Computed values

TiMgGeO5 (Amm2, No. 38), +3% biaxial strain in the (100) plane
functional: DFT-PBEsol
calculated E_gap: 2.4 eV

AuCuPt2 (Fm-3m, No. 225)
functional: DFT (LDA)
DOS near E_F (about ±0.2 eV): 0.912 states/eV per atom
mean magnitude of the group velocity on the Fermi surface: 3.196 10⁵ m/s